Computed values

Formula	System	Method	Remark	¹³C Fermi contact term a [MHz]	Dipolar ¹³C hyperfine coupling constant T (A∥ = a$_{iso}$ + 2T) [MHz]
4H-SiC	Hg-for-Si substitution, 4H polytype, charge -1, spin 1/2, on the hexagonal site of Si, about C1 symmetry, nucleus: C with 3 Si at 1.84 to 1.85 Å and 1 Hg at 2.22 Å, with the most spin	r2SCAN on HSE06 geometries	in a test radical the isotropic part was over 25% off the all-electron value	62.4	38.0